r2SCAN gives the V_Pd⁰ defect (next to 10 Co and 2 Pd) in Co5Pd3 intermetallic (I4/mmm, #139) (supercell of 32 atoms) a near-Fermi-level density of states (DOS, window half-width ≈ 0.4 eV) of 0.833 states/eV per atom, a spin polarization ratio near the Fermi energy of -68.35 %, a net spin magnetisation per cell of 43.55 Bohr magnetons and a largest local magnetic moment (spin contribution) of 2.138 Bohr magnetons.
PBEsol predicts that the In_Ga defect (site 2 of 3) in U2RuGa8 intermetallic (P4/mmm, #123) (doped with 3.12% indium) (remark: not the ground state) has a near-Fermi-level density of states (DOS, window half-width ≈ 0.4 eV) of 1.190 states/eV per atom, a spin polarization ratio near the Fermi energy of 36.52 %, a net spin magnetisation per cell of 13.91 Bohr magnetons and a largest local magnetic moment (spin contribution) of 1.492 Bohr magnetons.
HISS predicts that the Ga_Pt⁰ defect in SrPtGa6 intermetallic (P4/mmm, #123) (supercell of 32 atoms) (remark: doubtful) has a near-Fermi-level density of states (DOS, window half-width ≈ 0.4 eV) of 0.206 states/eV per atom.
r²SCAN+rVV10 gives the Hf_Ti defect (site 4 of 4) in Ti4Ru2NiAl9 intermetallic (P4mm, #99) (1-in-8 replacement) a near-Fermi-level density of states (DOS, window half-width ≈ 0.4 eV) of 0.614 states/eV per atom.